Simulation summary

compound, symmetry, functional, remark, average electron effective mass [m_e]
NaLi2AsBr6, R-3, r2SCAN+SOC, doubtful, 2.64
Ba4SeTe3, #65, DFT-PBEsol, doubtful, 0.36
Co4Nb2Ta2SiGe3, #121, WC, -, 0.26
AlGeTe, R-3m, DFT (LDA), -, 0.07
In4MgCaO8, #6, DFT-PBEsol, -, 0.27
HgNa4Sb2, #166, DFT-PBEsol, -, 0.17
CuLiAuPSe4, #82, PBEsol+D4, -, 0.10
RbSnP, P3m1, LAK, -, 0.16
PbSi5C6, Pmm2, GLLB-SC, doubtful, 0.40
TaSe2H, #160, DFT (LDA), -, 0.50
SnRbSb, #160, DFT-PBEsol, doubtful: the gap is so narrow that the bands may be inverted, 0.07
Au4Mg2Se3S5, #1, WC, -, 0.72
ZnCdMgTe3, #160, DFT-PBEsol, -, 0.10
Ca3BSbO3, #194, DFT (LDA), -, 0.70
GaYO3, #155, DFT-PBEsol, -, 0.36
ScK2RbCl6, #148, DFT-PBEsol, doubtful, 5.30